Computed values

| crystal | space group | theory | result |
|---|---|---|---|
| Li2Lu2CO2 | R-3m | r²SCAN | clamped-ion dielectric permittivity ε(∞) 8.48; min. optical phonon freq. (Γ point) 103 cm^-1; highest Γ-point phonon frequency including LO–TO splitting 695 cm^-1; lowest IR-active phonon frequency 130 cm^-1; zero-frequency birefringence 4.76 |
| ordered Hf0.75Zr0.25O2 | P1 | r²SCAN | clamped-ion dielectric permittivity ε(∞) 4.79; minimum optical vibrational frequency 123 cm^-1; highest Γ-point phonon frequency including LO–TO splitting 790 cm^-1 |
| LiNbO3-type TiNiO3 | - | HSE06, on the structure from r2SCAN+U | clamped-ion dielectric permittivity ε(∞) 5.23 |
| ordered Na2.75Li0.25AlF6 | R-3 | r²SCAN | clamped-ion dielectric permittivity ε(∞) 1.85; min. optical phonon freq. (Γ point) -59 cm^-1; highest Γ-point phonon frequency including LO–TO splitting 691 cm^-1 |
| In2AlAsP3H3 | Cmc21 | HSEsol | clamped-ion dielectric permittivity ε(∞) 6.98; min. optical phonon freq. (Γ point) 53 cm^-1; highest Γ-point phonon frequency including LO–TO splitting 2396 cm^-1 |
| Sr5As2O2 | Ima2 | r2SCANh | clamped-ion dielectric permittivity ε(∞) 5.57; min. optical phonon freq. (Γ point) 52 cm^-1; highest Γ-point phonon frequency including LO–TO splitting 445 cm^-1 |
| Ti2CdCaO6 | P21/m | r2SCANh | clamped-ion dielectric permittivity ε(∞) 5.56; min. optical phonon freq. (Γ point) -87 cm^-1; highest Γ-point phonon frequency including LO–TO splitting 817 cm^-1 |
| MgLa2O4 | P42/ncm | r²SCAN | clamped-ion dielectric permittivity ε(∞) 4.45; min. optical phonon freq. (Γ point) 76 cm^-1; highest Γ-point phonon frequency including LO–TO splitting 697 cm^-1; average polar-mode frequency ⟨ω⟩ 190 cm^-1 |
| CdZn3S4 | P-43m | r²SCAN | clamped-ion dielectric permittivity ε(∞) 5.46; min. optical phonon freq. (Γ point) 71 cm^-1; highest Γ-point phonon frequency including LO–TO splitting 329 cm^-1 |
| Ni2SrBa6O9 | I4mm | PBEsol+U, on the structure from r2SCAN+U | clamped-ion dielectric permittivity ε(∞) 4.44 |
| LiAl2TaN4 | Pmn21 | r²SCAN | clamped-ion dielectric permittivity ε(∞) 4.89; min. optical phonon freq. (Γ point) 136 cm^-1; highest Γ-point phonon frequency including LO–TO splitting 926 cm^-1 |
| Tm4Ba3O9 | R32 | HSE | clamped-ion dielectric permittivity ε(∞) 3.69; min. optical phonon freq. (Γ point) 17 cm^-1; highest Γ-point phonon frequency including LO–TO splitting 689 cm^-1 |
| Ti3O5 | Cc | HSE06, on the structure from r2SCAN+U | clamped-ion dielectric permittivity ε(∞) 6.01 |
| Ti4Fe3CaO12 | R3 | HSE06, on the structure from r2SCAN+U | clamped-ion dielectric permittivity ε(∞) 5.77 |
| AlTlTe2 | I-42d | HSE06+D3 | clamped-ion dielectric permittivity ε(∞) 8.43; min. optical phonon freq. (Γ point) 27 cm^-1; highest Γ-point phonon frequency including LO–TO splitting 367 cm^-1 |
| TaTiBaRbO6 | P3m1 | r²SCAN | clamped-ion dielectric permittivity ε(∞) 4.73; min. optical phonon freq. (Γ point) -84 cm^-1; highest Γ-point phonon frequency including LO–TO splitting 860 cm^-1 |
| ordered CaHf0.25Ti0.75SiO5 | P-1 | PBE0 | clamped-ion dielectric permittivity ε(∞) 3.60; min. optical phonon freq. (Γ point) 67 cm^-1; highest Γ-point phonon frequency including LO–TO splitting 1028 cm^-1 |
| LiHoMgWN4 | P21/c | r²SCAN | clamped-ion dielectric permittivity ε(∞) 5.17; min. optical phonon freq. (Γ point) 42 cm^-1; highest Γ-point phonon frequency including LO–TO splitting 902 cm^-1; average polar-mode frequency ⟨ω⟩ 229 cm^-1 |
| MgGa6Al5Nb3O24 | Cm | r²SCAN | clamped-ion dielectric permittivity ε(∞) 4.10; minimum optical vibrational frequency 73 cm^-1; highest Γ-point phonon frequency including LO–TO splitting 886 cm^-1; greatest of the three principal refractive indices 2.25; max. principal BEC of Nb 11.97 e |
| Al3ZnAs3S | Pmn21 | HSEsol | clamped-ion dielectric permittivity ε(∞) 7.59; highest Γ-point phonon frequency including LO–TO splitting 417 cm^-1 |
| WNpO6 | I4/m | HSE06, on the structure from r2SCAN+U | clamped-ion dielectric permittivity ε(∞) 6.04 |
| CsTe2O6 | R-3m | r²SCAN | clamped-ion dielectric permittivity ε(∞) 5.84; min. optical phonon freq. (Γ point) 57 cm^-1; highest Γ-point phonon frequency including LO–TO splitting 746 cm^-1 |
| AlMn2Na5F12 | P-1 | HSE06, on the structure from r2SCAN+U | clamped-ion dielectric permittivity ε(∞) 1.95 |
| Ti5Cr4GeO18 | P1 | HSE06, on the structure from r2SCAN | clamped-ion dielectric permittivity ε(∞) 5.26 |